According to HSE12s+SOC, PdPtGe [P4/nmm] has a theoretical energy gap of 0.0 eV.
According to r2SCANh, KLaPbF6 [P3] has a theoretical smallest direct gap of 6.456 eV.